* Sc-Ag-Ga compound Sc₃Ag₂Ga₃ (Cmcm): DFT-r2SCAN CIE 1976 lightness 75, CIELAB a* 1, b* 4, C* value in CIELAB color space 4
* Yb-Zn-In compound YbZnIn (P6₃/mmc): DFT-r2SCAN CIE 1976 lightness 80, CIELAB a* 6, b* 7, C* value in CIELAB color space 9
* Yb2Ga (Pnma): DFT-r2SCAN CIE 1976 lightness 79, CIELAB a* -1, b* 0.00, C* value in CIELAB color space 2
* magnesium iridium silicide Mg₂Ir₃Si (Cmmm): DFT-r2SCAN CIE 1976 lightness 74, CIELAB a* 1, b* 1, C* value in CIELAB color space 2
* Mn-Sn compound MnSn (P6/mmm): DFT-r2SCAN CIE 1976 lightness 79, CIELAB a* -1, b* 6, C* value in CIELAB color space 6
* niobium indium antimonide Nb₁₂InSb₃ (Pmmm): DFT-r2SCAN CIE 1976 lightness 80, CIELAB a* 0.00, b* 0.00, C* value in CIELAB color space 0.00
* La-Pd-Pt-Cu compound La₂PdPtCu (P2₁/m): DFT-r2SCAN CIE 1976 lightness 72, CIELAB a* 0.00, b* 0.00, C* value in CIELAB color space 0.00
* La-Cu-Zn-Al compound La₂CuZnAl₆ (P4mm): DFT-r2SCAN CIE 1976 lightness 81, CIELAB a* 0.00, b* 2, C* value in CIELAB color space 2
* Sr4Ag2In (R-3m): DFT-r2SCAN CIE 1976 lightness 80, CIELAB a* 5, b* 14, C* value in CIELAB color space 15
* Ca2ZrPt3Si4 (P-4m2): DFT-r2SCAN CIE 1976 lightness 78, CIELAB a* 0.00, b* 3, C* value in CIELAB color space 3
* Ca-Mg-Ir compound Ca₂Mg₃Ir₂ (C2/m): DFT-r2SCAN CIE 1976 lightness 79, CIELAB a* 2, b* 6, C* value in CIELAB color space 6
* chromium titanium nitride CrTiN (P4/nmm): DFT-r2SCAN CIE 1976 lightness 77, CIELAB a* 1, b* -1, C* value in CIELAB color space 2